Simulation summary

As measured, AlAsO4 (P3121) has a formation enthalpy of -1431.1 kJ/mol, or -2.4721 eV/atom (298.15 K). Calculations on AlAsO4 in Cmmm with LDA (remark: doubtful: it includes the strain energy of another functional's geometry) yield an E_f of -2.4 eV per atom.
Calculations on ordered Hf0.25Zr1.75Au2In in Amm2 with r2SCAN+rVV10 yield an E_f of -0.6 eV per atom.
Calculations on Co4Ir3 in R-3m with r²SCAN yield an E_f of 0.1 eV per atom.
With HSE06, we obtain for Ge3Se5O in P1 an E_f of -0.4 eV per atom.
With TPSS, we obtain for Zr6IrSb2 in P-62m (remark: doubtful: it includes the strain energy of another functional's geometry) an E_f of -0.7 eV per atom.
Experimentally, HgTe (cubic, F-43m) has a formation enthalpy of -32.2 kJ/mol (298 K). With r²SCAN, we obtain for HgTe in P4_2/mnm an E_f of -0.2 eV per atom.
With LDA, we obtain for SnIn2Ni6Sb in P-6m2 (remark: doubtful: it includes the strain energy of another functional's geometry) an E_f of -0.2 eV per atom.
Calculations on ordered SrSn0.75Si0.125Ge0.125 in Fmm2 with BEEF-vdW (remark: doubtful: it includes the strain energy of another functional's geometry) yield an E_f of -0.6 eV per atom.